{"formula": "hexagonal Zr₄C₂TeSe", "sg": "No. 187", "case": "hafnium at the zirconium position (HfZr) (site 1 of 2), 1 in 16", "xc": "r2SCAN", "electronic DOS in a window of about ±0.4 eV centered on the Fermi energy [states/eV per atom]": 0.237}
{"formula": "triclinic Ti₇VC₂N₆", "sg": "No. 1", "case": "neutral titanium vacancy defect (Va_Ti) (site 6 of 7), 32-atom cell", "xc": "LDA", "electronic DOS in a window of about ±0.4 eV centered on the Fermi energy [states/eV per atom]": 0.386}
{"formula": "hexagonal Ti₂PBi", "sg": "No. 194", "case": "sulfur at the phosphorus position (SP), 1 in 8", "xc": "r2SCAN", "electronic DOS in a window of about ±0.4 eV centered on the Fermi energy [states/eV per atom]": 0.467}
{"formula": "TaNbSn4", "sg": "I4/mcm", "xc": "SCAN", "electronic DOS in a window of about ±0.4 eV centered on the Fermi energy [states/eV per atom]": 0.532}
{"formula": "trigonal Hf₅ZrC₃N₃", "sg": "No. 156", "case": "molybdenum at the hafnium position (MoHf) (site 3 of 5), 1 in 15", "xc": "r2SCAN", "electronic DOS in a window of about ±0.4 eV centered on the Fermi energy [states/eV per atom]": 0.217}
{"formula": "YRh3B2", "sg": "P6/mmm", "case": "Cl substituting for B, 1 in 12", "xc": "r2SCAN-L", "electronic DOS in a window of about ±0.4 eV centered on the Fermi energy [states/eV per atom]": 0.377}
{"formula": "triclinic Ag₃Sn₄", "sg": "No. 2", "case": "gold at the silver position (AuAg) (10-fold site), 1 in 15", "xc": "GAM", "electronic DOS in a window of about ±0.4 eV centered on the Fermi energy [states/eV per atom]": 0.385}
{"formula": "triclinic Ca₃Ag₄Al₇", "sg": "No. 2", "xc": "r2SCAN+rVV10", "electronic DOS in a window of about ±0.4 eV centered on the Fermi energy [states/eV per atom]": 0.355}
{"formula": "tetragonal Mg₂Rh₅AlB₂", "sg": "No. 127", "case": "carbon at the boron position (CB), 1 in 8", "xc": "HSE06", "electronic DOS in a window of about ±0.4 eV centered on the Fermi energy [states/eV per atom]": 0.208}
{"formula": "tetragonal PtPdAgAl", "sg": "No. 99", "case": "neutral palladium-on-silver antisite (PdAg), 32-atom cell", "xc": "HISS", "electronic DOS in a window of about ±0.4 eV centered on the Fermi energy [states/eV per atom]": 0.218}
{"formula": "orthorhombic HfW₂TiO₈", "sg": "No. 44", "xc": "HISS", "electronic DOS in a window of about ±0.4 eV centered on the Fermi energy [states/eV per atom]": 0.034}
{"formula": "tetragonal Mg₆InAl", "sg": "No. 123", "case": "cadmium at the magnesium position (CdMg) (next to 4 In and 8 Mg), 1 in 24", "xc": "MS1", "electronic DOS in a window of about ±0.4 eV centered on the Fermi energy [states/eV per atom]": 0.399}
{"formula": "monoclinic Sc₅As₄Se", "sg": "No. 12", "case": "bismuth at the arsenic position (BiAs) (site 2 of 2), 1 in 12", "xc": "r2SCAN+SOC", "electronic DOS in a window of about ±0.4 eV centered on the Fermi energy [states/eV per atom]": 0.237}
{"formula": "cubic Ba₂YPdO₆", "sg": "No. 225", "case": "neutral palladium vacancy defect (VPd), 40-atom cell", "xc": "r2SCAN", "electronic DOS in a window of about ±0.4 eV centered on the Fermi energy [states/eV per atom]": 0.926}
{"formula": "triclinic Ni₈PtSi₃", "sg": "No. 1", "case": "close pair", "xc": "PBEsol", "electronic DOS in a window of about ±0.4 eV centered on the Fermi energy [states/eV per atom]": 0.713}
{"formula": "zircon-type ytterbium orthovanadate", "case": "hafnium at the ytterbium position (Hf_Yb), 1 in 6", "xc": "r2SCAN", "remark": "4f moments left out", "electronic DOS in a window of about ±0.4 eV centered on the Fermi energy [states/eV per atom]": 0.324, "electron spin polarization in an energy window around E_F [%]": 38.76, "net magnetic moment of the simulation cell (spin only) [μB]": 0.807, "maximum local spin moment [μB]": 0.192}
{"formula": "cubic V₂W", "sg": "No. 227", "xc": "TM", "electronic DOS in a window of about ±0.4 eV centered on the Fermi energy [states/eV per atom]": 0.632}
{"formula": "trigonal Pd₄Ag₅Sn₃", "sg": "No. 156", "case": "arsenic at the tin position (AsSn) (next to 6 Ag and 6 Sn), 1 in 12", "xc": "HSE06", "electronic DOS in a window of about ±0.4 eV centered on the Fermi energy [states/eV per atom]": 0.277}
{"formula": "trigonal Ti₃IrCo₂", "sg": "No. 164", "case": "rhodium at the cobalt position (RhCo) (site 2 of 3), 1 in 12", "xc": "r2SCAN", "electronic DOS in a window of about ±0.4 eV centered on the Fermi energy [states/eV per atom]": 0.599, "electron spin polarization in an energy window around E_F [%]": 52.63, "net magnetic moment of the simulation cell (spin only) [μB]": 15.61, "maximum local spin moment [μB]": 1.637}
{"formula": "tetragonal CaIn₆Sn", "sg": "No. 123", "case": "cadmium at the indium position (CdIn) (site 1 of 2), 1 in 24", "xc": "HSE06", "remark": "doubtful", "electronic DOS in a window of about ±0.4 eV centered on the Fermi energy [states/eV per atom]": 0.374}
{"formula": "orthorhombic CaSn₂Bi₂", "sg": "No. 63", "xc": "r2SCAN+D3(BJ)", "electronic DOS in a window of about ±0.4 eV centered on the Fermi energy [states/eV per atom]": 0.376}
{"formula": "D024 TiPt₃", "sg": "No. 194", "case": "yttrium at the titanium position (YTi) (site 2 of 2), 1 in 12", "xc": "PBEsol", "electronic DOS in a window of about ±0.4 eV centered on the Fermi energy [states/eV per atom]": 0.485}
{"formula": "orthorhombic Co₆HfZrTiSi₆", "sg": "No. 42", "xc": "HSE06", "electronic DOS in a window of about ±0.4 eV centered on the Fermi energy [states/eV per atom]": 0.311}
{"formula": "L12 Fe3Ga", "sg": "Pm-3m", "case": "Ag substituting for Ga, 1 in 8", "xc": "r2SCAN", "electronic DOS in a window of about ±0.4 eV centered on the Fermi energy [states/eV per atom]": 0.547, "electron spin polarization in an energy window around E_F [%]": -51.62, "net magnetic moment of the simulation cell (spin only) [μB]": 59.79, "maximum local spin moment [μB]": 2.685}